Simulation summary

When one fluorine atom introduced into the amorphous Ti42C17N41 structure (in one cell, at the highest saddle of the easiest endless path, with nearby atoms Ti 2.05, Ti 2.13, Ti 2.28, Ti 2.36 Å away) is calculated with DFT (r2SCAN) (remark: a learned potential made the glass; no mode is imaginary here, as the unstable one also moves the host), the lowest of the three F vibrational frequencies with host atoms fixed is 163 cm-1, the vibrational wavenumber of F in the frozen host (intermediate of three modes) is 395 cm-1 and the vibrational frequency ν_max of F (highest of 3 modes, fixed host) is 423 cm-1. When the TS geometry for migration of atomic fluorine into the CoSi2(110) surface terminated by both Co and Si (1.2 F atoms per nm², between the lowest-energy site up to 2.15 Å below the surface and the lowest-energy site 2.15–4.3 Å below it) is calculated with rev-vdW-DF2, the F vibrational frequency (lower of two transverse modes, frozen lattice) is 253 cm-1 and the higher of the two F vibrational frequencies perpendicular to the path (host atoms fixed) is 505 cm-1. When the transition state for diffusion of F into the Si/Ti-terminated C54-TiSi2(131) surface (axes a < b < c, the most weakly bound atom of an adsorbed layer of 9.5 F atoms/nm² (7 per cell), with the others left on the surface, between its most stable site up to 2.15 Å deep and that 2.15 to 4.3 Å deep) is calculated with rev-vdW-DF2 (remark: rough, as the saddle is mainly a motion of other atoms; the saddle leads to a state with a displaced host atom), the F vibrational frequency (lower of two transverse modes, frozen lattice) is 276 cm-1 and the higher of the two F vibrational frequencies perpendicular to the path (host atoms fixed) is 284 cm-1. When the transition-state structure for F diffusing into the Cu(110) slab (1.8 F per nm², connecting the most stable surface site and the most stable site between 2.15 and 4.3 Å deep) is calculated with rev-vdW-DF2 (remark: a whole plane shifted sideways, so it may depend on the slab's size; the saddle leads to a state with a displaced host atom), the F vibrational frequency (lower of two transverse modes, frozen lattice) is 162 cm-1 and the higher of the two F vibrational frequencies perpendicular to the path (host atoms fixed) is 235 cm-1. When subsurface interstitial F under the Al-terminated γ-TiAl(110) surface (indices of the four-atom cell, the most weakly bound atom of an adsorbed layer of 10.2 F atoms/nm² (7 per cell), with the others left on the surface, most stable site 2.15 to 5 Å deep) is calculated with rev-vdW-DF2, the lowest of the three vibrational frequencies of F (host atoms fixed) is 282 cm-1, the F local vibrational mode (LVM) frequency, middle of three, host frozen is 347 cm-1 and the vibrational wavenumber of F in the frozen host (highest of its three modes) is 385 cm-1. When the fluorine atom adsorbed on the (110) surface of molybdenum (least strongly bound atom of the F adlayer (10.7 nm⁻², 6 per cell), lowest-energy site, other adatoms remaining on the surface) is calculated with rev-vdW-DF2, the lowest of the three vibrational frequencies of F (host atoms fixed) is 165 cm-1, the F local vibrational mode (LVM) frequency, middle of three, host frozen is 254 cm-1 and the vibrational wavenumber of F in the frozen host (highest of its three modes) is 399 cm-1. When the TS for inward diffusion of F at Si-terminated IrSi(011) (axes b < a < c, the most weakly bound atom of an adsorbed layer of 5.1 F atoms/nm² (4 per cell), with the others left on the surface, between its most stable site on the surface and that up to 2.15 Å deep) is calculated with rev-vdW-DF2, the F vibrational frequency (lower of two transverse modes, frozen lattice) is 178 cm-1 and the higher of the two F vibrational frequencies perpendicular to the path (host atoms fixed) is 318 cm-1.